DFT results

optB88-vdW//r²SCAN+rVV10 gives the reaction SiH2(NEt2)2 → SiH(NEt2)2* + H* (SiH2(NEt2)2 = bis(diethylamino)silane) at a full inhibitor layer of butanethiol (bound by BuSH → C4H9* + S* + ½ H2; 2.7 per nm²), less one molecule per cell, on W(110) (clean surface) (supercell area of 1.48 nm²) (remark: not checked against measurements; an unconfirmed saddle) an energy of the transition state with respect to the separated reactants of -2.81 eV and a shift of the transition-state energy by the inhibitor, inhibited less uninhibited surface, each at its best site of 0.49 eV. HSE06-D3(BJ)//r²SCAN+rVV10 gives the reaction C2H3O2* + H2O → AcOH + OH* at a full inhibitor layer of acetic acid (bound by AcOH + OH* → C2H3O2* + H2O; 3.9 per nm²) on amorphous Ta2O5 with 4.7 OH per nm² (1.27 nm² cell) (remark: r2SCAN+rVV10 missed its lab check on layers' densities and losses; one patch of a glass that a learned potential made; the reference surface relaxed to a lower form; the slab has a lower form) an energy of the transition state with respect to the separated reactants of -0.85 eV, a reaction energy with the products still adsorbed, referenced to the separated reactants of -0.86 eV, an E(separated products) − E(separated reactants) of 0.52 eV and a reaction energy for desorption of the gaseous product of 1.38 eV.